formula; system; theory; remark; result
monoclinic zirconia; complex of substitutional chlorine on the oxygen site and a hydrogen interstitial defect, charge +1, spin 1/2, on the O site with 3 Zr at a mean 2.09 Å, about C1 symmetry, nucleus: O with 4 Zr at 2.14 to 2.27 Å, 2.2 Å from the atom with the most spin; r²SCAN on HSE06 geometries; this charge is never the stable one; "¹⁷O quadrupolar coupling constant C_Q -0.74 MHz; spin density integrated over the atom's Voronoi cell 0.029 electrons"
bare (0001)-oriented β-Si₃N₄ surface; Ru atom (bonded to 7 C, and to N and Si of the surface) of intact adsorbed RuCp2, coverage 0.67 per nm²; PBEsol ΔSCF on r²SCAN+rVV10 geometries; "its lab check passed, but had no case like this; the surface is metastable, as it has a lower form; partly dissociated, with a bond stretched by over 18%; its calibration, in a metal, may not carry over; less sure, as electrons probably drifted into a level that the hole pulls down; less sure for a transition metal in a compound"; binding energy E_b of the ruthenium 3d5/2 level with respect to the vacuum level of the surface without adsorbates (calibrated to one measured line) 286.44 eV
Ag_Ru in a-Ru₇₂B₂₈; mean over sites; PBEsol on r²SCAN geometries; "the same calculation in r2SCAN missed its lab check; a learned potential made the glass; some hops differ from the host atom's; only 2 sites gave a value; sites were chosen for an easy hop of the host's atom"; activation energy offset from ruthenium self-diffusion by vacancy hopping (migration energy difference minus vacancy binding energy) -0.91 eV
the aqueous cleavage of the Al-O bond of Al(OH)2(H2O)-OAl(OH)2(H2O) (a cluster model of Al2O3) by acid hydrolysis with H3O⁺; 3 further explicit waters, etchant at 1 mol/L, hydrolysis; r²SCAN-D4/SMD//B3LYP-D4; "this method missed its lab check; includes the metal's uptake of water; the metal may hold too few waters; forms with a further bridge, which can be much lower, were left out"; free energy of the product complex with respect to the isolated reactants at 25 °C -32.0 kJ/mol
Al substituting for Mo at the (114)[1-10] symmetric tilt grain boundary in C11b MoSi2; substituting for Mo 0.5 Å from the boundary plane, one solute atom per 0.81 nm²; r2SCAN meta-GGA; not checked against measurements; solute segregation energy, referenced to a substitutional site in bulk MoSi₂ (negative values favour segregation) -1.33 eV
zinc-blende gallium arsenide; complex of substitutional beryllium on the gallium site and a vacant arsenic site, net spin 0 μB at charge +2 and 1 μB at charge +1; HISS; "one charge is never the lowest (negative U); such values missed their lab check"; "vertical photoluminescence energy for electron capture at charge +2 0.64 eV; vertical optical ionization energy, electron to the conduction band, initial charge state +1 1.46 eV; E_em^vert (h⁺ capture, initial q = +1) 0.26 eV; vertical optical transition energy for hole ionization at q = +2 1.07 eV"
subsurface C interstitial in Mo(100); 1.3 C atoms/nm², most stable site 2.15 to 4.3 Å deep; rev-vdW-DF2; this method missed its lab check on pure metals; "ΔE_abs of C vs. gas-phase CH₄ − 2 H₂ (negative = exothermic) 2.06 eV; energy difference ΔE with respect to C at the surface adsorption site 2.32 eV"
amorphous In-Zn oxide (In:Zn = 5:1); "O atom (bonded to 3 In and 1 Zn; 3.63 Å from the defect) at an O vacancy (charge +2; the missing O was bonded to 3 In and 1 Zn; nearest metals In at 2.2 Å, In at 2.3 Å, Zn at 2.7 Å, In at 2.7 Å and In at 3.4 Å)"; LAK on r²SCAN geometries; "such values missed their lab check; a learned potential made the glass; the sign means little, as η is near 1"; ¹⁷O C_Q 0.89 MHz